Calculated properties

compound; system; functional; remark; result
a free-standing (001) film of 6 cation layers cut from polar orthorhombic (Pca21) HfO2; polar axis c, with 1 × (O²⁻ added on the positive face and O²⁻ taken off on the negative face) per 26 Å² cell, faces named by its polarization as cut; r2SCAN+rVV10; "not checked against measurements; the film left that phase as it relaxed, and what it became depends on the search"; "average M–O_2c bond length on the negative polar face 2.03 Å; Bader charge averaged over O atoms bound to 2 cations on the face with negative polarization charge -1.28 e; average M–O_3c bond length on the negative polar face 2.04 Å; Bader charge averaged over O atoms bound to 3 cations on the face with negative polarization charge -1.27 e; average M–O_4c bond length on the negative polar face 2.23 Å; Bader charge averaged over O atoms bound to 4 cations on the face with negative polarization charge -1.36 e"
a free-standing (100) film of 6 cation layers cut from polar orthorhombic (Pca21) Hf0.5Zr0.5O2; polar axis c, Hf and Zr in alternate planes, at +1.5% biaxial strain, bare; r2SCAN+rVV10; "not checked against measurements; it may have no barrier to the lower form; only metastable"; "mean bond length of oxygen with 2 cation neighbours on the positively polarised face 2.03 Å; average net atomic charge (Bader) of oxygen with 2 cation neighbors at the polarization's positive face -1.27 e; mean bond length of oxygen with 3 cation neighbours on the positively polarised face 2.11 Å; average net atomic charge (Bader) of oxygen with 3 cation neighbors at the polarization's positive face -1.32 e; mean bond length of oxygen with 4 cation neighbours on the positively polarised face 2.25 Å; average net atomic charge (Bader) of oxygen with 4 cation neighbors at the polarization's positive face -1.34 e"
free-standing (001) slab of polar orthorhombic (Pca21) ZrO2 with 6 cation layers; polar c axis, -3% in-plane biaxial strain, unpassivated, face labels refer to the polarization before relaxation; r2SCAN+rVV10; "not checked against measurements; the film left that phase as it relaxed, and what it became depends on the search"; "mean bond length of oxygen with 2 cation neighbours on the positively polarised face 2.02 Å; average net atomic charge (Bader) of oxygen with 2 cation neighbors at the polarization's positive face -1.26 e; mean bond length of oxygen with 4 cation neighbours on the positively polarised face 2.24 Å; average net atomic charge (Bader) of oxygen with 4 cation neighbors at the polarization's positive face -1.33 e"